Simulation summary

formula  system  functional  remark  reaction threshold energy from thermochemistry at 0 K [eV]
gas-phase dissociative ionization e⁻ + SeMe(SMe) → Se(SMe) + CH3⁺ + 2 e⁻  -  ωB97M-V//ωB97X-D3(BJ)  not checked against measurements  12.04
dissociative electron attachment to gas-phase CF3SO3H producing CF3SO2⁻ and OH  parent molecule: trifluoromethanesulfonic acid  PBE0-D3(BJ)//ωB97X-D3(BJ)  not checked against measurements  0.36